DFT results

Si0.7N0.3 glass (mass density 2.268 g cm⁻³) by r2SCAN+rVV10 (remark: a learned potential made the glass; this method failed its lab check; its conductivities tend to be low) => Allen–Feldman κ at 100 K 0.387 W/m·K, Allen–Feldman κ at 150 K 0.541 W/m·K, Allen–Feldman κ at 200 K 0.636 W/m·K, Allen–Feldman κ at 250 K 0.695 W/m·K, Allen–Feldman κ at 400 K 0.780 W/m·K, Allen–Feldman κ at 500 K 0.805 W/m·K
As29Ge16Si13Te42 glass by r2SCAN+rVV10 (remark: a learned potential made the glass; this method failed its lab check; its conductivities tend to be low) => Allen–Feldman κ at 600 K 0.131 W/m·K